Calculated properties

- C2H4 adsorbed on bare Ti(0001), coverage 0.84 per nm², reacted: split into C2H2 (on Ti) and 2 × H (on Ti), 2 C-H bonds opened: RPBE (remark: the same calculation in r2SCAN+rVV10 missed its lab check; the slab's magnetism is unchecked; other products may be lower) reactive chemisorption energy, gas-phase reference (negative = exothermic) -3.29 eV
- zinc-blende CdTe, Sb dopant on a Cd site, net spin 0 μB at charge +1 and 1 μB at charge 0: DD-r2SCAN configuration-coordinate difference ΔQ between the q = +1 and q = 0 equilibrium geometries 10.92 amu^½ Å, largest atomic displacement between the +1 and 0 charge states 0.80 Å
- 4H-SiC in No. 186, Si-H pair (Si_C–H_i), on the hexagonal site of C, net spin 1 μB at charge 0 and 0 μB at charge -1, in a metastable form at charge -1: DD-r2SCAN (remark: one charge is never the lowest (negative U)) (0/-) CTL above the VBM 1.93 eV, (0/-) CTL below the CBM 1.57 eV
- hydroxylated monoclinic ZrO2(001), with 7.5 bridging OH per nm², N atom (in C7H11HfN; bonded to 2 C and Hf, and to Zr of the surface) of the adsorbed product of the step O-H* + O-Hf(C5H5)(NMe2)2* → (O)2Hf(C5H5)(NMe2)* + HNMe2 (earlier: HfCp(NMe2)3 binds at O-H and loses NMe2 as HNMe2), coverage 0.93 per nm²: r2SCAN+rVV10 (remark: the product may have lower forms) shortest N–C bond 1.46 Å, longest N–C bond 1.47 Å, d(N–Hf) 2.23 Å, adsorbate–surface N–Zr bond length 2.45 Å, height above the topmost non-hydrogen atom of the adsorbate-free surface 1.3 Å
- vapor-phase conversion of WCl5 to W(CH3C(O)O)Cl4 by protonolysis with CH3C(O)OH (byproduct HCl): ωB97M-V//ωB97X-D3(BJ) κ_Eckart (highest TS, 100 °C) 1, κ_Eckart (highest TS, 200 °C) 1, κ_Eckart (highest TS, 300 °C) 1, κ_Eckart (highest TS, 400 °C) 1
- gas-phase dissociative ionization e⁻ + HfCl3(SMe) → HfCl3 + SMe⁺ (rearranged) + 2 e⁻: B2GP-PLYP-D3(BJ)//ωB97X-D3(BJ) (remark: not checked against measurements) thermochemical threshold E_th(0 K) 11.87 eV
- reaction (CH3)2NNH2* → N(CH3)2* + NH2* on Ir(111) precovered with 1.9 hfac per nm², 1.61 nm² cell, hfac: hexafluoroacetylacetonate: harmonic transition-state theory on rev-vdW-DF2 (remark: this method missed its lab check on clean surfaces' barriers; any barrier to entering the layer is left out; may be too fast, as any rise to the separated fragments isn't counted) log₁₀ of the reaction probability per gas-surface collision at 300 °C, without blocking by the layer 0.0
- amorphous ternary oxide containing gallium and zinc in a mole ratio of 2 to 1, O atom (bonded to 3 Ga; 3.23 Å from the defect) at an O vacancy (charge 0; the missing O was bonded to 2 Ga and 1 Zn; nearest metals Ga at 1.5 Å, Ga at 1.6 Å, Zn at 3.3 Å, Ga at 3.3 Å and Ga at 3.5 Å): r²SCAN (remark: such values missed their lab check; a learned potential made the glass; the sign means little, as η is near 1) nuclear quadrupole coupling constant C_Q of ¹⁷O 4.77 MHz, asymmetry parameter of the nuclear quadrupole interaction 0.95
- NH2N* → NHN* + H* on Rh(100): RPBE//rev-vdW-DF2 activation barrier relative to the adsorbed reactant 0.86 eV
- Si substituting for Al at the coincidence interface of RuAl(110) with Ti(0001), one solute atom per 1.26 nm², matched at 10:18 surface cells, rotated by 5.3°, Ti strained by -2.2% and -4.2%: r²SCAN (remark: this method missed its lab check; an idealized interface, with no sites tried inside the Ti; a lower structure may exist; a lower, rearranged form isn't counted; the conductor would break within itself first) free-surface minus interface segregation energy per solute atom (Rice-Wang, negative = embrittling), with the solute on the RuAl fracture surface -0.08 eV, ΔW_sep (solute on the RuAl fracture surface) -0.01 J/m²
- OH⁻ attack on a Si(GeH3)(OH)2-GeH3 cluster representing SiGe with Si–Ge bond rupture in aqueous medium, 1 further explicit water, etchant at 1 mol/L, associative path: PBE0-D3(BJ)/SMD//B3LYP-D4 (remark: this method missed its lab check; the change with temperature is unreliable; with so few waters the barrier may be far off; ωB97M-V's barriers for Ge and SiGe are far above those from measured etch rates) log10 of the Eyring rate constant per bond (s⁻¹) at 80 °C and 1 M etchant 4.3
- amorphous In-Zn oxide (In:Zn = 2:1), O atom (bonded to 3 In and 1 Zn; 2.55 Å from the defect) at an O vacancy holding one H (charge -1; as H on metal; the missing O was bonded to 3 In; nearest metals In at 1.9 Å, In at 2.0 Å, In at 2.7 Å, Zn at 3.0 Å and Zn at 3.1 Å): r²SCAN (remark: such values missed their lab check; a learned potential made the glass; it may ionize in a larger cell; metals trap two of the electrons, and in HSE06 such forms are almost never as stable as charge +1) nuclear quadrupole coupling constant C_Q of ¹⁷O 4.72 MHz, asymmetry parameter of the nuclear quadrupole interaction 0.75
- an O vacancy near the interface of orthorhombic Hf0.5Zr0.5O2(100) on amorphous Al2O3, 4.6 Å into the orthorhombic Hf0.5Zr0.5O2 from interface 2, at a site bonded to 1 Hf + 2 Zr: HSE06 (remark: one site in one model; this method missed its lab check) (+1/0) charge transition level above the a-Al2O3 VBM 3.52 eV, (+1/0) charge transition level below the CBM of amorphous Al2O3 1.91 eV, ε(0/-2) − E_VBM (orthorhombic Hf0.5Zr0.5O2) 5.14 eV, depth of the (0/-2) trap level below the conduction band edge of orthorhombic Hf0.5Zr0.5O2 0.43 eV, (0/-2) charge transition level above the a-Al2O3 VBM 4.57 eV, (0/-2) charge transition level below the CBM of amorphous Al2O3 0.87 eV
- surface obtained by adding 8.4 Br atoms per nm² to bare Cu(110), recoil ejection of Br from the surface, kick along the outward normal to the Br atom, which has 5 Br-Cu bonds to the surface and lies 0.16 Å below the highest atom, 0.72 nm² cell at 0 K: r²SCAN (remark: this method missed its lab check on differences between elements' cohesive energies) rigid dissociation energy for loss of neutral Br (no atoms relaxed) 2.81 eV
- metathesis reaction RuF5 + SiCl4 → RuClF4 + SiCl3F in the gas phase: ωB97M-V//ωB97X-D3(BJ) (remark: not checked against measurements) heat of reaction ΔH at 298 K -111.4 kJ/mol, Gibbs free energy change for the reaction at 100 °C and 1 bar -114.7 kJ/mol, Gibbs free energy change for the reaction at 200 °C and 1 bar -115.7 kJ/mol, Gibbs free energy change for the reaction at 300 °C and 1 bar -116.6 kJ/mol, Gibbs free energy change for the reaction at 400 °C and 1 bar -117.5 kJ/mol
- anatase (TiO2), Y-Y pair (Y_Ti–Y_Ti), charge -1, spin 1/2, about C1 symmetry, nucleus: Ti with 6 O at 1.80 to 2.25 Å, 2.25 Å from the atom with the most spin: HSE06 ⁴⁷Ti hyperfine matrix eigenvalue with the smallest absolute value 1.71 MHz, intermediate-magnitude principal value of the ⁴⁷Ti hyperfine tensor 1.91 MHz, ⁴⁷Ti hyperfine matrix eigenvalue with the largest absolute value 1.98 MHz, core spin-polarisation contribution to the ⁴⁷Ti Fermi contact term -0.48 MHz
- solid Lu(C5H4SiMe3)3 (C5H4SiMe3 has SMILES C[Si](C)(C)c1cc[cH-]c1), molecular crystal, space group Pbca, 8 formula units per primitive cell: r2SCAN+rVV10//rev-vdW-DF2 (remark: the same calculation in rev-vdW-DF2 missed its lab check on differences between like compounds) ΔE_sub (static, no vibrations) 151.3 kJ/mol, ΔH_subl at 298 K (est., static energy less 2RT) 146.3 kJ/mol
- quartz (SiO2) in No. 154, B at an interstitial site, net spin 0 μB at charge +1 and 1 μB at charge 0, in a metastable form at charge +1: DD-r2SCAN (remark: one charge is never the lowest (negative U); such values missed their lab check) vertical PL energy, conduction band electron captured by the defect at q = +1 2.53 eV, E_abs for electron photoemission to the conduction band from q = 0 (vertical) 5.88 eV, vertical emission energy for radiative hole capture at charge state 0 4.71 eV, vertical photoionisation energy for hole release from charge state +1 8.05 eV
- NiCp(NO) adsorbed on Ni/Si-terminated NiSi(111) precovered with 1.9 (Cp) per nm², 1.54 nm² cell: rev-vdW-DF2 nearest-neighbour Ni_ads–Si_surf distance 2.33 Å, shortest adsorbate-surface Ni-Ni bond length 2.63 Å, nearest-neighbour N_ads–Si_surf distance 1.80 Å, nearest-neighbour O_ads–Si_surf distance 1.81 Å, maximum Ni–C bond distance in the adsorbate 2.19 Å, largest C-C bond length inside the adsorbate 1.45 Å
- amorphous In-Ga-Zn oxide (In:Ga:Zn = 2:3:1), O atom (bonded to 2 In and 2 Ga at 1.97 to 2.22 Å), defect-free, quenched sample 5: LAK on r2SCAN geometries (remark: such values missed their lab check; a learned potential made the glass) nuclear quadrupole coupling constant C_Q of ¹⁷O 2.50 MHz
- N on O's site with added H near the interface of amorphous Al2O3 on amorphous InGaZn4O7, 2.2 Å into the amorphous InGaZn4O7 from interface 1: TASK (remark: one site in one model; a metastable level in HSE06; the glass itself may hold the carrier; the passivant doesn't stay bonded at the defect; includes a wider rearrangement of the stack; an unsure charge correction; the same calculation in HSE06 missed its lab check) (+4/+3) charge transition level above the a-InGaZn4O7 VBM 0.80 eV
- OSG network (SiCOH) of composition Si32C16O48H32 whose bridging units are 25% CH2, reaction Si-C + CH3OH → Si-OCH3 + H-C of one molecule with one Si-C bond, at one 1.88 Å bond picked as typical, with the attacked Si bonded to 2 O and 2 C, and the leaving C to 2 H and 2 Si at angles of 107°, 108° and 118° to the bond: PBE0-D3(BJ) on r2SCAN+rVV10 geometries (remark: not checked against measurements; the glass is a bond-switching model) initial-state energy (molecule next to the bond) referenced to the free gas and the bare glass -0.57 eV
- H-terminated Si(001)-(2×1) under +1.5% in-plane strain, reaction Si3H8(g) + H* → SiH3* + Si2H6(g) (exchange with a surface group; the molecule's Si atom gives one of its own H atoms to the leaving group, and takes the surface's) at a surface Si atom, 2.44 nm² cell: transition-state theory on rev-vdW-DF2//r2SCAN+rVV10 (remark: not checked against measurements) log10(k/s⁻¹) from the adsorbed state at 800 °C 4.9, log10(k/s⁻¹) from the adsorbed state at 1000 °C 6.3
- a-In–Ga–Zn–O with cation ratio In:Ga:Zn = 1:3:6, O atom (bonded to 1 In and 3 Zn; 3.17 Å from the defect) at interstitial H (charge +1; as a hydroxyl; nearest metals Ga at 2.4 Å, Zn at 2.6 Å, Zn at 2.6 Å, Ga at 2.8 Å and Zn at 3.1 Å): r²SCAN (remark: not checked against measurements; a learned potential made the glass; without the cell's charged background, about 0.2 eV higher per unit of positive charge; with the core hole its sign may differ) O 1s binding energy shift without final-state effects, relative to the O average in the defect-free film -0.47 eV, initial-state oxygen 1s core-electron binding energy minus that of the same atom without the defect 0.11 eV